When an O atom (bonded to 2 In and 2 Zn; 3.79 Å from the defect) at interstitial H (charge -1; as a hydroxyl; nearest metals Zn at 2.3 Å, In at 2.6 Å, Zn at 2.9 Å, In at 2.9 Å and Ga at 2.9 Å) in low-density amorphous InGaZnO₄ (5.53 g/cm³) is calculated with r2SCAN (remark: not checked against measurements; a learned potential made the glass; metals trap two of the electrons, and in HSE06 such forms are almost never as stable as charge +1; without the cell's charged background, about 0.2 eV higher per unit of positive charge; with the core hole its sign may differ), the O 1s binding energy shift without final-state effects, relative to the O average in the defect-free film is 0.08 eV and the initial-state ΔBE(O 1s) vs. the same atom without the defect is -0.29 eV.
We ran r2SCAN on an O atom (bonded to 4 In; 2.61 Å from the defect) at interstitial H (charge -1; as H on metal; nearest metals Zn at 1.8 Å, In at 1.9 Å, Zn at 3.0 Å, Zn at 3.1 Å and In at 3.2 Å) in amorphous 4:2:3 indium-gallium-zinc oxide (remark: not checked against measurements; a learned potential made the glass; usually not the lowest form at this charge; without the cell's charged background, about 0.2 eV higher per unit of positive charge; with the core hole its sign may differ) and found that its O 1s binding energy shift without final-state effects, relative to the O average in the defect-free film is 0.12 eV and its initial-state ΔBE(O 1s) vs. the same atom without the defect is -0.23 eV.